Ga₇P₂As₂Sb₃ (P1), zinc incorporated on the gallium sublattice (next to 4 Sb), 1/14 substitution | vdW-DF3-opt1 (remark: doubtful: it includes the strain energy of another functional's geometry) | energy of substitution 0.34 eV
Al₆CuNi₂Pt₃ (P2/m), gold incorporated on the nickel sublattice, 1/4 substitution | DFT (LDA) (remark: doubtful: it includes the strain energy of another functional's geometry) | energy of substitution 0.74 eV
ordered Sn₀.₂₅Ge₀.₇₅Se₀.₈₇₅Te₀.₁₂₅ (Cm), indium incorporated on the germanium sublattice (site 1 of 5), 1/12 substitution | MACE-MPA-0 (machine-learned potential) (remark: doubtful: it includes the strain energy of another functional's geometry) | energy of substitution -0.31 eV
TiTaV2Ge2 (P4mm), Pb substituting for Ta, 1 in 4 | MS-B86bl (remark: doubtful: it includes the strain energy of another functional's geometry) | energy of substitution 4.00 eV
ordered Cd₀.₅Zn₀.₅Se₀.₇₅Te₀.₂₅ (Cm), bromine incorporated on the selenium sublattice (site 1 of 6), 1/12 substitution | DFT-r2SCAN | energy of substitution 1.12 eV
VMoSe₂Te₂ (P3m1), tantalum incorporated on the vanadium sublattice, 1/4 substitution | DFT-r2SCAN (remark: doubtful: it includes the strain energy of another functional's geometry) | energy of substitution -0.21 eV
Cu₄RhTi (F4̄3m), niobium incorporated on the titanium sublattice, 1/4 substitution | DFT-HSE06 | energy of substitution 0.16 eV
ordered Sc₂CS₀.₅Se₀.₅ (P6̄m2), phosphorus incorporated on the carbon sublattice, 1/8 substitution | r2SCAN+SOC (remark: doubtful: it includes the strain energy of another functional's geometry) | energy of substitution -1.23 eV
VIn₂ZnO₆ (P1), selenium incorporated on the oxygen sublattice (site 3 of 6), 1/18 substitution | DFT-PBEsol | energy of substitution 3.16 eV
A15 RhCr₃ (Pm3̄n), nickel incorporated on the chromium sublattice, 1/24 substitution | DFT-PBEsol | energy of substitution -0.04 eV
W₃TaSe₆Te₂ (P3m1), arsenic incorporated on the tellurium sublattice (next to 3 Ta), 1/6 substitution | PET-MAD-S 1.6 (machine-learned potential) (remark: doubtful: it includes the strain energy of another functional's geometry) | energy of substitution 0.48 eV
InPd₃ (Pm3̄m), scandium incorporated on the palladium sublattice, 1/24 substitution | SOGGA (remark: doubtful: it includes the strain energy of another functional's geometry) | energy of substitution -2.12 eV
Pd₁₃Mo₃ (Amm2), copper incorporated on the palladium sublattice (site 1 of 7), 1/26 substitution | DFT-r2SCAN | energy of substitution 0.25 eV
Ga₂Mo₂C (P6₃/mmc), silicon incorporated on the molybdenum sublattice, 1/16 substitution | PET-MAD-S 1.6 (machine-learned potential) | energy of substitution 2.27 eV
ordered Cd₀.₅Hg₀.₅Te (P3m1), aluminum incorporated on the cadmium sublattice (site 3 of 3), 1/9 substitution | optB88-vdW (remark: doubtful: it includes the strain energy of another functional's geometry) | energy of substitution 0.10 eV
Al₃CuMg₃Ge₂ (P31m), antimony incorporated on the germanium sublattice, 1/6 substitution | DFT-PBEsol | energy of substitution 0.33 eV